crystal; space group; case; functional; remark; only stable charge state [e]
MgZnSe2; P-4m2; Co on Mg's site, an ordered alloy; DD-RSH-CAM; this method missed its lab check; 0.00
cubic MgZn7Se8; F-43m; Be substitutional on Zn (Be_Zn), ordered alloy, 24g site, 4 Se neighbours at a mean 2.46 Å; HSE06; -; 0.00
Ga7AlAs8; F-43m; Er on Ga's site, an ordered alloy, on the 24g site with 4 As neighbours at a mean 2.46 Å; r2SCAN with HSE06 band edges; -; 0.00
cubic In3AlAs4; P-43m; Sc substitutional on In (Sc_In), alloy with an ordered atomic arrangement; HSE06; -; 0.00